1. ordered Al<sub>0.25</sub>In<sub>0.75</sub>N (space group P-43m, #215), neutral V<sub>N</sub>, relative to the pure elements, supercell of 32 atoms: r2SCAN+rVV10 formation enthalpy 2.43 eV
2. ordered In<sub>0.25</sub>Ga<sub>0.75</sub>P<sub>0.75</sub>As<sub>0.25</sub> (space group P3m1, #156), neutral V<sub>As</sub>, relative to the pure elements, supercell of 32 atoms: PBEsol formation enthalpy 3.04 eV
3. FeCr2S4 (space group Fd-3m), neutral Cr vacancy, 28-atom cell, from the pure elements: PBEsol formation enthalpy 2.37 eV
4. ordered Ge<sub>0.25</sub>Si<sub>0.75</sub>C (space group P3m1, #156), neutral V<sub>C</sub> (site 4 of 4), relative to the pure elements, supercell of 32 atoms: PBE formation enthalpy 3.88 eV
5. SnZrSe<sub>4</sub> (space group Imma, #74), neutral V<sub>Se</sub> (next to 2 Sn and 1 Zr), relative to the pure elements, supercell of 24 atoms: PET-OMat-S (machine-learned potential) formation enthalpy 0.71 eV
6. Al<sub>2</sub>GaP<sub>2</sub>As (space group Imm2, #44), neutral As<sub>P</sub>, relative to the pure elements, supercell of 30 atoms: SCAN (remark: doubtful: it includes the strain energy of another functional's geometry) formation enthalpy 0.28 eV
7. rock-salt BaSe (space group Fm-3m), neutral Ba vacancy, 32-atom cell, Se-rich: PET-OMat-S (machine-learned potential) formation enthalpy 2.12 eV
8. MoWVSi<sub>6</sub> (space group Fmm2, #42), neutral C<sub>i</sub>, relative to the pure elements, supercell of 27 atoms: r2SCAN+SOC (remark: doubtful: it includes the strain energy of another functional's geometry) formation enthalpy 3.42 eV
9. ordered Ge<sub>1.5</sub>Si<sub>1.5</sub>N<sub>4</sub> (space group P-6, #174), neutral V<sub>N</sub> (next to 2 Ge and 1 Si), relative to the pure elements, supercell of 28 atoms: RPBE (remark: doubtful: it includes the strain energy of another functional's geometry) formation enthalpy 2.45 eV
10. ordered Ge<sub>0.75</sub>Si<sub>0.25</sub>O<sub>2</sub> (space group Immm, #71), neutral Si<sub>Ge</sub> (site 2 of 2), relative to the pure elements, supercell of 36 atoms: MACE-MPA-0 (machine-learned potential) formation enthalpy -2.84 eV
11. beta-K2CO3 (space group C2/c), neutral C vacancy, 36-atom cell, from the pure elements: PBEsol formation enthalpy 6.71 eV
12. MnSiO<sub>4</sub> (space group Cmmm, #65), neutral V<sub>Si</sub>, relative to the pure elements, supercell of 36 atoms: PBE formation enthalpy 11.48 eV
13. ordered Ga<sub>0.25</sub>Al<sub>0.75</sub>Sb<sub>0.5</sub>As<sub>0.5</sub> (space group Amm2, #38), neutral Sb<sub>Al</sub> (site 2 of 2), relative to the pure elements, supercell of 32 atoms: r²SCAN (remark: doubtful: it includes the strain energy of another functional's geometry) formation enthalpy 2.46 eV
14. InAl3O6 (space group R3), neutral Al vacancy (site 1 of 3), 40-atom cell, from the pure elements: PBE formation enthalpy 11.33 eV
15. SiO<sub>2</sub> (space group Ima2, #46), neutral V<sub>Si</sub>, 36-atom host supercell, Si-rich regime: r2SCAN+D3(BJ)-ATM (remark: doubtful: it includes the strain energy of another functional's geometry) formation enthalpy 17.08 eV
16. TiWO<sub>4</sub> (space group Pnc2, #30), neutral Ti<sub>W</sub>, relative to the pure elements, supercell of 24 atoms: r²SCAN (remark: doubtful: it includes the strain energy of another functional's geometry) formation enthalpy -4.63 eV